Simulation summary

1. Ba2CdO3 [Immm]: GGA-PBEsol (remark: without LO-TO splitting) ω_max(Γ) 478 cm⁻¹
2. Nb2Pd [I4/mcm]: HSE atomic volume 17.2 Å³/atom